Computed values

formula  symmetry  system  theory  remark  result
bond-breaking step CH₃CH₂I* → CH₃CHI* + H* on fluorine-precovered rhodium (111), 9.9 F nm⁻²  -  supercell area of 1.01 nm²  rev-vdW-DF2  this method missed its lab check on clean surfaces' barriers  activation energy from the adsorbed reactant 0.81 eV
cubic Mo (molybdenum)  Im-3m, #229  B_i-H_i defect pair, supercell size: 108 sites  PBEsol on rescaled r²SCAN geometries  not checked against measurements  binding energy Eb in the most energetically favorable arrangement identified (positive values indicate attraction) 0.086 eV
rock-salt magnesia  -  manganese-on-magnesium substitution (Mn_Mg), total magnetic moment 4 μB for q = +1 and 5 μB for q = 0  HSE06 + one-dimensional multiphonon theory  from an extrapolated curve; other routes probably dominate; such values missed their lab check badly, and real capture can be far faster  hole capture cross-section σp at room temperature via direct multiphonon emission, defect charge q = 0 before capture 3.9e-21 cm²; hole capture cross-section σp at 150 K via direct multiphonon emission, defect charge q = 0 before capture 3.9e-21 cm²; hole capture cross-section σp at 450 K via direct multiphonon emission, defect charge q = 0 before capture 5.5e-21 cm²; direct multiphonon rate coefficient for hole capture at room temperature into the defect with initial charge q = 0 3.1e-14 cm³/s; activation energy of the hole capture cross section near 300 K for charge state 0 0.01 eV
In dangling-bond defect (two In–As back bonds, one In–O) in the interfacial region of HfO₂ on In-terminated InAs(001)  -  0.2 Å below interface 1 on the InAs side, top HfO₂/cation-terminated InAs(001) interface  HSE06  one site in one model; this method missed its lab check  115In isotropic hyperfine interaction at the main spin-bearing atom, charge state 0 6469.7 MHz
bare (110)-oriented tungsten surface  -  surface W atom (bonded to 10 W, and to Cl of the adsorbate; level with the adsorbate-free surface's top heavy atom; one of 6 alike) beside reacted PCl3 (split into P (on W) and 3 × Cl (on W)), at a coverage of 0.88/nm²  r²SCAN on r²SCAN+rVV10 geometries  other products may be lower  Bader charge on W in the ground state 0.20 e; Bader atomic charge q(W) in the core-hole final state, hole charge counted -0.38 e; CLS_max − CLS_min for W 4f7/2 over like atoms (initial state) 0.10 eV
non-crystalline In-Ga oxide of metal composition In:Ga = 1:2  -  In atom (bonded to 5 O at 2.08 to 2.22 Å), quenched sample no. 4, free of defects  LAK on r²SCAN geometries  such values missed their lab check, which had only other elements; a learned potential made the glass  ¹¹⁵In NMR quadrupolar coupling parameter C_Q 299 MHz
alpha-aluminium oxide  R-3c, #167  platinum in an interstitial position (Ptᵢ), charge +1, spin 1/2, about C1 symmetry, nucleus: O with 4 Al at 1.86 to 1.99 Å, 2.48 Å from the atom with the most spin  PBEsol on HSE06 geometries  -  ¹⁷O A_iso 4.88 MHz; uniaxial hyperfine constant b of the oxygen-17 nucleus (A∥ = a + 2b) 0.50 MHz; eQV_zz/h at the ¹⁷O nucleus 2.73 MHz; net spin within the atom's Voronoi cell -0.005 electrons
CO₂ over fluorinated rutile SnO₂(110) bearing F at 4.7 nm⁻² in terminal and 4.7 nm⁻² in bridging sites  -  0.78 intact molecules per nm²  rev-vdW-DF2//r²SCAN+rVV10  not checked against measurements; depends on the slab's thickness  Ead (negative values indicate attraction to the surface) -0.22 eV
surface-hydroxylated m-ZrO₂(-111) (4.5 OH_br/nm²)  -  C atom (bonded to 3 H and S) of intact adsorbed MeSH, at a coverage of 0.75/nm²  r²SCAN+rVV10  at best metastable, as a reacted form is lower  internuclear distance of the carbon-hydrogen bond 1.09 Å; internuclear distance of the carbon-sulfur bond 1.81 Å; perpendicular height above the outermost heavy atom of the adsorbate-free substrate 2.0 Å
hydrolytic Si–N scission by the acid H₃O⁺(aq) in a Si(NHSiH₃)₂F-NHSiH₃ cluster representing silicon nitride  -  plus 3 explicit H2O, etchant conc. 1 M, proceeding associatively  ωB97M-V/SMD//B3LYP-D4  this method missed its lab check  IM3 adduct electronic energy (vs. free reactants) -59.0 kJ/mol
hexagonal SiC (silicon carbide)  P6₃mc, #186  substitutional N on the Si site at the Si-core 90° Shockley partial in the basal plane, 4H polytype, Burgers vector 1/3⟨1-100⟩, line along ⟨11-20⟩, glide plane (0001), core structure: glide set, with the double-period reconstruction, one defect per 12.3 Å of line  r2SCAN  not checked against measurements  (+1/0) transition level above the bulk valence band maximum for the defect at the dislocation core 0.80 eV; (0/-1) transition level above the bulk valence band maximum for the defect at the dislocation core 1.60 eV; (+1/0) transition level above the bulk valence band maximum for the defect in bulk material 1.33 eV; (0/-1) transition level above the bulk valence band maximum for the defect in bulk material 1.83 eV
non-crystalline In-Zn oxide of metal composition In:Zn = 1:1  -  In atom (bonded to 5 O; 2.66 Å from the defect) at an O vacancy (charge +2; the missing O was bonded to 4 In; nearest metals In at 1.7 Å, In at 2.5 Å, In at 2.7 Å, In at 2.7 Å and Zn at 3.5 Å)  LAK on r²SCAN geometries  such values missed their lab check, which had only other elements; a learned potential made the glass; the structure isn't a minimum in HSE06; the sign means little, as η is near 1  ¹¹⁵In NMR quadrupolar coupling parameter C_Q -203 MHz